amorphous Hf₀.₅Zr₀.₅O₂/amorphous SiO₂ heterostructure, Si atom (bonded to 3 O at 1.53 to 1.55 Å; 2.0 Å from the defect's centre; 3.5 Å into the amorphous SiO2 from the interface) at an O vacancy (charge +2; 3.1 Å into the amorphous SiO2 from the interface) in a stack
functional: HSE06 ΔSCF
remark: atoms' shifts narrowly missed their lab check; one small model of the interface; includes a wider rearrangement of the stack; the frozen core made Si's shifts 12% too large in test molecules
core-level Si 2p binding-energy shift (relative to the mean line inside the amorphous SiO2 without the defect): 2.25 eV

Si₀.₇₅Ge₀.₂₅(001) channel strained to Si with HfO₂/SiO₂ as gate dielectric, Si atom (bonded to 2 H at 1.48 to 1.49 Å, 1 O at 1.64 Å and 1 Ge at 2.38 Å; bonded to the added H; 0.2 Å into the amorphous SiO2 from the Si0.75Ge0.25/SiO2 interface at the channel's lower face) at interstitial H (charge 0; spin moment 1 μB; 1.4 Å into the amorphous SiO2 from the Si0.75Ge0.25/SiO2 interface at the channel's lower face) in a stack
functional: r²SCAN ΔSCF on HSE06 geometries
remark: atoms' shifts narrowly missed their lab check; one small model of the interface; the alloy is an ordered stand-in; the mean of any spin-split line; the frozen core made Si's shifts 12% too large in test molecules
core-level Si 2p binding-energy shift (relative to the same atom without the defect): 0.17 eV

SiO₂/strained-Si₀.₅Ge₀.₅(001) (in-plane lattice constant of Si), Si atom (bonded to 1 H at 1.46 Å and 3 O at 1.62 to 1.64 Å; bonded to the added H; 2.0 Å into the amorphous SiO2 from the interface) at interstitial H (charge 0; spin moment 1 μB; 1.8 Å into the amorphous SiO2 from the interface) in a stack
functional: HSE06 ΔSCF
remark: atoms' shifts narrowly missed their lab check; one small model of the interface; the alloy is an ordered stand-in; the mean of any spin-split line; the frozen core made Si's shifts 12% too large in test molecules; includes this model's interface dipole
core-level Si 2p binding-energy shift (relative to the mean line inside the Si0.5Ge0.5 without the defect): 3.27 eV

4H-SiC (P6₃mc, hexagonal), Be_Si-Cl_C complex, 4H polytype, charge -1, on the Si site with 4 C at 1.88 to 1.89 Å and the C site with 4 Si at 1.88 to 1.90 Å, atom: Si with 3 C at 1.85 Å and 3 Si at 2.47 to 2.49 Å, 2.6 Å from the defect
functional: PBEsol ΔSCF on r²SCAN geometries
remark: such values missed their lab check; the frozen core may make Si's shifts 10 to 20% too large
core-level Si 2p binding-energy shift (relative to the same site in the perfect crystal): -1.30 eV
core-level Si 2p binding-energy shift (relative to the mean over Si's sites in the perfect crystal): -1.32 eV

diamond cubic Si (Fd-3m), Pt on Si's site next to Te on Si's site, charge +2, atom: Si with 3 Si at 2.33 to 2.35 Å and 1 Te at 2.59 Å, 2.6 Å from the defect
functional: HSE06 ΔSCF on r²SCAN geometries
remark: such values missed their lab check; one k-point can split like atoms by about 0.3 eV; the frozen core may make Si's shifts 10 to 20% too large
core-level Si 2p binding-energy shift (relative to the perfect crystal): 1.18 eV

4H-SiC/SiO₂ heterostructure formed on the polar faces, Si atom (bonded to 1 H at 1.46 Å and 3 C at 1.87 to 1.92 Å; bonded to the added H; 0.8 Å into the 4H-SiC from the interface at the Si face (0001) of 4H-SiC) at an O vacancy with added 2 H (charge 0; 1.0 Å into the amorphous SiO2 from the interface at the Si face (0001) of 4H-SiC) in a stack
functional: PBEsol ΔSCF on HSE06 geometries
remark: atoms' shifts narrowly missed their lab check; one small model of the interface; the frozen core made Si's shifts 12% too large in test molecules
core-level Si 2p binding-energy shift (relative to the mean line inside the 4H-SiC without the defect): -0.20 eV
initial-state part of the Si 2p shift (relative to the mean line inside the 4H-SiC without the defect): -0.36 eV
final-state (screening) part of the Si 2p shift (relative to the mean line inside the 4H-SiC without the defect): 0.16 eV

pseudomorphic Si0.75Ge0.25 on Si(001), Si atom (bonded to 3 Si at 2.34 to 2.43 Å; 2.1 Å from the defect's centre; 7.6 Å into the Si0.75Ge0.25 from the other interface) at a Si vacancy (charge -2; 7.6 Å into the Si0.75Ge0.25 from the interface) in a stack
functional: r²SCAN ΔSCF on HSE06 geometries
remark: atoms' shifts narrowly missed their lab check; one small model of the interface; the frozen core made Si's shifts 12% too large in test molecules
core-level Si 2p binding-energy shift (relative to the same atom without the defect): -0.87 eV

amorphous SiO₂/amorphous InGaZnO₄ heterostructure, Si atom (bonded to 5 O at 1.69 to 1.79 Å; bonded to the added O; 2.1 Å into the amorphous SiO2 from the interface) at interstitial O (charge -2; 1.6 Å into the amorphous SiO2 from the interface) in a stack
functional: PBEsol ΔSCF on HSE06 geometries
remark: atoms' shifts narrowly missed their lab check; one small model of the interface; includes a wider rearrangement of the stack; atoms move off their sites; the frozen core made Si's shifts 12% too large in test molecules
core-level Si 2p binding-energy shift (relative to the mean line inside the amorphous SiO2 without the defect): -0.93 eV
initial-state part of the Si 2p shift (relative to the mean line inside the amorphous SiO2 without the defect): -0.51 eV
final-state (screening) part of the Si 2p shift (relative to the mean line inside the amorphous SiO2 without the defect): -0.42 eV

Al₂O₃-covered 4H-SiC(0001), Si atom (bonded to 1 H at 1.79 Å and 4 C at 1.90 to 1.95 Å; bonded to the added H; 5.8 Å into the 4H-SiC from the interface at the Si face (0001) of 4H-SiC) at interstitial H (charge -1; 5.2 Å into the 4H-SiC from the interface at the Si face (0001) of 4H-SiC) in a stack
functional: PBEsol ΔSCF on HSE06 geometries
remark: atoms' shifts narrowly missed their lab check; one small model of the interface; the frozen core made Si's shifts 12% too large in test molecules
core-level Si 2p binding-energy shift (relative to the mean line inside the 4H-SiC without the defect): -0.49 eV
initial-state part of the Si 2p shift (relative to the mean line inside the 4H-SiC without the defect): -0.42 eV
final-state (screening) part of the Si 2p shift (relative to the mean line inside the 4H-SiC without the defect): -0.07 eV

monoclinic HfO2 (P21/c), Si on Hf's site next to interstitial Cu, charge +3, atom: Si with 5 O at 1.65 to 1.86 Å and 1 Cu at 2.55 Å, part of the defect
functional: r²SCAN ΔSCF
remark: such values missed their lab check; the frozen core may make Si's shifts 10 to 20% too large
core-level Si 2p binding-energy shift (relative to Si on Hf's site at charge 0): 0.91 eV
initial-state part of the Si 2p shift (relative to Si on Hf's site at charge 0): 1.09 eV
final-state (screening) part of the Si 2p shift (relative to Si on Hf's site at charge 0): -0.18 eV

SiO₂/Si(110) stack, Si atom (bonded to 3 Si at 2.35 to 2.39 Å and 1 As at 2.45 Å; bonded to the added As; 0.9 Å into the Si from the interface) at a Si dangling bond (backed by two O and one Si) with As in place of the Si (charge 0; 1.5 Å into the amorphous SiO2 from the interface) in a stack
functional: HSE06 ΔSCF
remark: atoms' shifts narrowly missed their lab check; one small model of the interface; the frozen core made Si's shifts 12% too large in test molecules
core-level Si 2p binding-energy shift (relative to the mean line inside the Si without the defect): -0.07 eV

epi-Si₀.₅Ge₀.₅ on (001) Si with no strain relaxation, Si atom (bonded to 3 Si at 2.33 to 2.35 Å and 1 Ge at 2.39 Å; 3.2 Å from the defect's centre; 6.3 Å into the Si0.5Ge0.5 from the interface) at interstitial H (charge +1; 8.3 Å into the Si0.5Ge0.5 from the interface) in a stack
functional: r²SCAN ΔSCF on HSE06 geometries
remark: atoms' shifts narrowly missed their lab check; one small model of the interface; the frozen core made Si's shifts 12% too large in test molecules
core-level Si 2p binding-energy shift (relative to the same atom without the defect): 0.33 eV

HfO₂ on SiO₂/Si(001), Si atom (bonded to 4 Si at 2.36 to 2.38 Å; 5.6 Å from the defect's centre; 1.7 Å into the Si from the Si/SiO2 interface at the channel's upper face) at interstitial H (charge 0; spin moment 1 μB; 1.4 Å into the amorphous SiO2 from the Si/SiO2 interface at the channel's upper face) in a stack
functional: HSE06 ΔSCF
remark: atoms' shifts narrowly missed their lab check; one small model of the interface; the mean of any spin-split line; the frozen core made Si's shifts 12% too large in test molecules
core-level Si 2p binding-energy shift (relative to the mean line inside the Si without the defect): -0.06 eV

SiO2 on GaN(1-100), Si atom (bonded to 2 O at 1.61 to 1.68 Å, 1 N at 1.80 Å and 1 Si at 2.48 Å; 1.4 Å from the defect's centre; 0.8 Å into the amorphous SiO2 from the interface) at an O vacancy (charge 0; 1.4 Å into the amorphous SiO2 from the interface) in a stack
functional: r²SCAN ΔSCF on HSE06 geometries
remark: atoms' shifts narrowly missed their lab check; one small model of the interface; the frozen core made Si's shifts 12% too large in test molecules
core-level Si 2p binding-energy shift (relative to the mean line inside the amorphous SiO2 without the defect): -1.37 eV

monoclinic HfO2(001) on amorphous SiO2, Si atom (bonded to 4 O at 1.60 to 1.65 Å; 3.5 Å from the defect's centre; 4.3 Å into the amorphous SiO2 from the other interface) at interstitial H (charge +1; 6.7 Å into the amorphous SiO2 from the interface) in a stack
functional: PBEsol ΔSCF on HSE06 geometries
remark: atoms' shifts narrowly missed their lab check; one small model of the interface; the frozen core made Si's shifts 12% too large in test molecules
core-level Si 2p binding-energy shift (relative to the same atom without the defect): 0.78 eV
initial-state part of the Si 2p shift (relative to the same atom without the defect): 0.79 eV
final-state (screening) part of the Si 2p shift (relative to the same atom without the defect): -0.01 eV

amorphous SiO2 on rutile SnO2(101), Si atom (bonded to 4 O at 1.60 to 1.61 Å; 5.2 Å into the amorphous SiO2 from the interface) in a stack
functional: PBEsol ΔSCF on HSE06 geometries
remark: atoms' shifts narrowly missed their lab check; one small model of the interface; the frozen core made Si's shifts 12% too large in test molecules
core-level Si 2p binding-energy shift (relative to the mean line inside the amorphous SiO2): -0.10 eV
initial-state part of the Si 2p shift (relative to the mean line inside the amorphous SiO2): -0.12 eV
final-state (screening) part of the Si 2p shift (relative to the mean line inside the amorphous SiO2): 0.02 eV

SiO₂/strained-Si₀.₇₅Ge₀.₂₅(001) (in-plane lattice constant of Si), Si atom (bonded to 3 O at 1.63 to 1.65 Å and 1 Si at 2.47 Å; 1.4 Å from the defect's centre; 5.9 Å into the amorphous SiO2 from the other interface) at an O vacancy (charge 0; 5.6 Å into the amorphous SiO2 from the interface) in a stack
functional: HSE06 ΔSCF
remark: atoms' shifts narrowly missed their lab check; one small model of the interface; the alloy is an ordered stand-in; the frozen core made Si's shifts 12% too large in test molecules
core-level Si 2p binding-energy shift (relative to the same atom without the defect): -0.57 eV

SiO2 on Si3N4, Si atom (bonded to 4 O at 1.62 to 1.64 Å; 2.8 Å from the defect's centre; 3.7 Å into the amorphous SiO2 from the other interface) at an O vacancy (charge +2; 5.1 Å into the amorphous SiO2 from the interface) in a stack
functional: PBEsol ΔSCF on HSE06 geometries
remark: atoms' shifts narrowly missed their lab check; one small model of the interface; the frozen core made Si's shifts 12% too large in test molecules
core-level Si 2p binding-energy shift (relative to the same atom without the defect): 1.13 eV
initial-state part of the Si 2p shift (relative to the same atom without the defect): 1.14 eV
final-state (screening) part of the Si 2p shift (relative to the same atom without the defect): -0.01 eV

HfO2 on Si(001), Si atom (bonded to 1 O at 1.62 Å, 1 N at 1.84 Å and 2 Si at 2.41 to 2.44 Å; bonded to the added N; 0.8 Å into the Si from the interface) at a Si dangling bond (backed by three Si) with N in place of the Si (charge 0; 1.2 Å into the Si from the interface) in a stack
functional: PBEsol ΔSCF on HSE06 geometries
remark: atoms' shifts narrowly missed their lab check; one small model of the interface; the frozen core made Si's shifts 12% too large in test molecules
core-level Si 2p binding-energy shift (relative to the same atom without the defect): 0.57 eV
initial-state part of the Si 2p shift (relative to the same atom without the defect): 0.46 eV
final-state (screening) part of the Si 2p shift (relative to the same atom without the defect): 0.11 eV

GaAs, C_As-Si_Ga complex, charge 0, atom: Si with 1 C at 1.90 Å and 3 As at 2.45 Å, part of the defect
functional: r²SCAN ΔSCF
remark: such values missed their lab check; one k-point can split like atoms by about 0.3 eV; the frozen core may make Si's shifts 10 to 20% too large
core-level Si 2p binding-energy shift (relative to Si on Ga's site at charge +1): -0.20 eV
initial-state part of the Si 2p shift (relative to Si on Ga's site at charge +1): -0.28 eV
final-state (screening) part of the Si 2p shift (relative to Si on Ga's site at charge +1): 0.08 eV

Si₄O₅N₂/Si(001) stack, Si atom (bonded to 1 P at 2.26 Å and 3 Si at 2.36 to 2.39 Å; bonded to the added P; 2.1 Å into the Si from the interface) at a Si dangling bond (backed by three Si, a centre of the Pb family) with P in place of the Si (charge 0; 0.9 Å into the Si from the interface) in a stack
functional: HSE06 ΔSCF
remark: atoms' shifts narrowly missed their lab check; one small model of the interface; the frozen core made Si's shifts 12% too large in test molecules
core-level Si 2p binding-energy shift (relative to the same atom without the defect): 0.44 eV

Si3N4 on the polar faces of Al0.25Ga0.75N, Si atom (bonded to 2 N at 1.81 to 1.85 Å and 2 Si at 2.25 to 2.32 Å; 1.1 Å from the defect's centre; 3.7 Å into the amorphous Si3N4 from the interface at the N face (000-1) of Al0.25Ga0.75N) at an N vacancy (charge -1; 3.7 Å into the amorphous Si3N4 from the interface at the N face (000-1) of Al0.25Ga0.75N) in a stack
functional: PBEsol ΔSCF on HSE06 geometries
remark: atoms' shifts narrowly missed their lab check; one small model of the interface; the frozen core made Si's shifts 12% too large in test molecules
core-level Si 2p binding-energy shift (relative to the same atom without the defect): -1.58 eV
initial-state part of the Si 2p shift (relative to the same atom without the defect): -1.24 eV
final-state (screening) part of the Si 2p shift (relative to the same atom without the defect): -0.34 eV

InP, N_P-Si_In complex, charge +1, atom: Si with 1 N at 1.79 Å and 3 P at 2.34 Å, part of the defect
functional: PBEsol ΔSCF on r²SCAN geometries
remark: such values missed their lab check; one k-point can split like atoms by about 0.3 eV; the frozen core may make Si's shifts 10 to 20% too large
core-level Si 2p binding-energy shift (relative to Si on In's site at charge +1): 0.17 eV

polar-oriented GaN with Si₃N₄ overlayers, Si atom (bonded to 3 N at 1.76 to 1.85 Å and 1 Si at 2.58 Å; 1.7 Å from the defect's centre; 4.5 Å into the amorphous Si3N4 from the interface at the Ga face (0001) of GaN) at an N vacancy (charge -1; 3.4 Å into the amorphous Si3N4 from the interface at the Ga face (0001) of GaN) in a stack
functional: HSE06 ΔSCF
remark: atoms' shifts narrowly missed their lab check; one small model of the interface; the frozen core made Si's shifts 12% too large in test molecules
core-level Si 2p binding-energy shift (relative to the mean line inside the amorphous Si3N4 without the defect): -1.90 eV

rhombohedral perovskite LaAlO₃, Si_Al-Sr_La complex, charge 0, atom: Si with 6 O at 1.80 to 1.83 Å, part of the defect
functional: PBEsol ΔSCF on r²SCAN geometries
remark: such values missed their lab check; the frozen core may make Si's shifts 10 to 20% too large
core-level Si 2p binding-energy shift (relative to Si on Al's site at charge +1): -0.11 eV

Si₂N₂O/Si(001) stack, Si atom (bonded to 3 N at 1.64 to 1.85 Å and 1 O at 1.66 Å; 0.0 Å from the defect's centre; 3.6 Å into the amorphous Si2N2O from the interface) at a Si dangling bond (backed by two N and one O) (charge +1; 3.6 Å into the amorphous Si2N2O from the interface) in a stack
functional: PBEsol ΔSCF on HSE06 geometries
remark: atoms' shifts narrowly missed their lab check; one small model of the interface; the frozen core made Si's shifts 12% too large in test molecules; includes this model's interface dipole
core-level Si 2p binding-energy shift (relative to the mean line inside the Si without the defect): 3.64 eV
initial-state part of the Si 2p shift (relative to the mean line inside the Si without the defect): 2.16 eV
final-state (screening) part of the Si 2p shift (relative to the mean line inside the Si without the defect): 1.48 eV

Si₃N₄/Si(001) stack, Si atom (bonded to 4 Si at 2.35 to 2.38 Å; 3.8 Å from the defect's centre; 9.3 Å into the Si from the interface) at a Si vacancy (charge 0; 9.3 Å into the Si from the interface) in a stack
functional: HSE06 ΔSCF
remark: atoms' shifts narrowly missed their lab check; one small model of the interface; the frozen core made Si's shifts 12% too large in test molecules
core-level Si 2p binding-energy shift (relative to the same atom without the defect): -0.14 eV

Al2O3 on Si(001), Si atom (bonded to 4 Si at 2.35 to 2.37 Å; 4.1 Å from the defect's centre; 8.6 Å into the Si from the interface) at interstitial H (charge +1; 7.8 Å into the Si from the interface) in a stack
functional: PBEsol ΔSCF on HSE06 geometries
remark: atoms' shifts narrowly missed their lab check; one small model of the interface; the frozen core made Si's shifts 12% too large in test molecules
core-level Si 2p binding-energy shift (relative to the same atom without the defect): 0.31 eV
initial-state part of the Si 2p shift (relative to the same atom without the defect): 0.32 eV
final-state (screening) part of the Si 2p shift (relative to the same atom without the defect): -0.01 eV

AlN, Ge_Al-Si_Al complex, charge 0, atom: Si with 4 N at 1.70 to 1.80 Å, part of the defect
functional: PBEsol ΔSCF on r²SCAN geometries
remark: such values missed their lab check; the frozen core may make Si's shifts 10 to 20% too large
core-level Si 2p binding-energy shift (relative to Si on Al's site at charge +1): -0.79 eV